Computed values

We ran RPBE//rev-vdW-DF2 on the reaction TiF4* → TiF3* + F* on Al-terminated γ-TiAl(110) and found that its activation energy from the adsorbed reactant is 1.00 eV and its apparent activation energy relative to the gas-phase reactant is -0.49 eV.

We ran RPBE//rev-vdW-DF2 on the reaction dmbd* → CH3C(CH2)C(CH2)CH2* + H* on Ru(10-15) (dmbd: 2,3-dimethylbutadiene) and found that its activation energy from the adsorbed reactant is 0.72 eV and its apparent activation energy relative to the gas-phase reactant is -0.94 eV.

We ran optB88-vdW//rev-vdW-DF2 on the loss of one H atom from adsorbed CH₃CHCHC to the Ir(111) surface, leaving CH₂CHCHC* and H* (remark: the same calculation in rev-vdW-DF2 missed its lab check) and found that its activation energy from the adsorbed reactant is 0.77 eV.

When the reaction HCHO* → HCO* + H* on W(110) is calculated with optB88-vdW//rev-vdW-DF2 (remark: the same calculation in rev-vdW-DF2 missed its lab check), the activation energy from the adsorbed reactant is 0.37 eV and the apparent activation energy relative to the gas-phase reactant is -2.01 eV.